Compound & Space group & System & Method & Formation energy from the elements [eV/atom] & measured \\
\hline
CsKLa$_{2}$O$_{12}$Th$_{2}$Ti$_{2}$ & #51 & - & DFT (r2SCAN) & -3.49 & - \\
CaO$_{6}$PtTe & #149 & - & r²SCAN+rVV10 & -1.62 & - \\
AsCsGeLa$_{4}$O$_{5}$Zn$_{2}$ & #11 & - & DFT (r2SCAN) & -2.42 & - \\
CoCu3Al4 & P4/mmm & - & DFT (r2SCAN) & -0.30 & - \\
Ni3Ga2Ge & P212121 & - & DFT (r2SCAN) & -0.33 & - \\
InMn$_{2}$N & #139 & - & DFT (r2SCAN) & -0.36 & - \\
Pt$_{4}$Rh & #87 & - & DFT (r2SCAN) & -0.02 & - \\
BaLiPd & #62 & - & DFT (r2SCAN) & -0.40 & - \\
Al$_{4}$AuCu$_{5}$Ga$_{2}$O$_{12}$ & #10 & - & HSEsol & -1.96 & - \\
Cu$_{24}$Dy$_{4}$LiNa$_{3}$O$_{32}$ & #204 & - & r²SCAN+U & -1.39 & - \\
AsO$_{2}$ (arsenic dioxide) & #33 & - & r²SCAN+rVV10 & -1.21 & As2O4 (phase not stated): formation enthalpy -189.7 kcal/mol (298 K) \\
AlInSe$_{2}$ & #15 & - & DFT (r2SCAN) & -0.79 & - \\
N$_{2}$RuZn & #122 & - & DFT (r2SCAN) & 0.20 & - \\
CoAlO3 & R3c & no spin & DFT (r2SCAN) & -2.31 & - \\
CsBeVO4 & F-43m & - & DFT (r2SCAN) & -2.69 & - \\
CuNiF6 & R-3 & - & r²SCAN+U+rVV10 & -1.74 & - \\